Computed values

diamond NV⁻ (side Si, strain ε = (−1, −1, 0)%, ¹³C abundance 2.4%, ²⁹Si abundance 3.5%)
functional: VASP (PBE) and PyCCE
contact coupling a of ¹³C at C1: 114 MHz
nuclear memories per centre: 0.680
Ramsey time T2*: 1.15 µs

ClV⁺ in 3C-SiC at (0, 0, +1)% strain, 3.32% ¹³C and 0.5% ²⁹Si
functional: VASP (PBE) and PyCCE
contact coupling a of ¹³C at C1: 36.1 MHz
nuclear memories per centre: 0.422
Ramsey time T2*: 1.70 µs

NV⁻ in 3C-SiC with back Sn at (+1.2, +1.2, 0)% strain, 3% ¹³C and 6% ²⁹Si
functional: our DFT code (PBE, 216 sites) and PyCCE
contact coupling a of ¹³C at C1: 65.8 MHz
nuclear memories per centre: 0.984
Ramsey time T2*: 0.427 µs
Hahn-echo time T2: 1.02 ms